{"formula": "Pa3CaBa4O12", "sg": "Im-3m", "xc": "r2SCAN meta-GGA", "magnitude of ms(Pa) with SOC [μB]": 0.21, "total spin magnetization with SOC [μB per formula unit]": 0.29}